Computed values

One impact of a neutral 25 eV Ar atom on hydroxylated monoclinic HfO2(001), with 7.6 bridging OH per nm², after adding 7.6 HF per nm² (normal incidence, impact parameters 1.80 Å to H (0.1 Å above the surface) and 0.96 Å to F (0.9 Å below), slab at 0 K, depth measured from the topmost host atom, positive inward) was studied in r²SCAN molecular dynamics (remark: the total energy wasn't well conserved; one trajectory, not a mean), where its gain in potential energy (at 303.8 fs) equals 10.61 eV.
Within r²SCAN molecular dynamics, the recoil ejection of SiBr from the surface of clean Si(100)-p(2×2) buckled-dimer surface after addition of 1.7 Br atoms per nm² (SiBr with 3 Si-Si bonds to the surface given 16.93 eV of translational energy straight out along the normal, its Si starting 2.08 Å under the highest atom, single run in a 1.18 nm² cell at 0 K) is found to have a gain in potential energy (at 77.82 fs) of 8.02 eV, a gain in potential energy (at 91.34 fs) of 8.48 eV and a gain in potential energy (at 104.44 fs) of 8.45 eV.